Ti₁₂Mn₁₂N₅ in F4̄3m, (110) slab by PBEsol → surface energy 2.89 J/m2
Zr₂RuO₆ in P2₁/c by r2SCAN → theoretical band gap 0.37 eV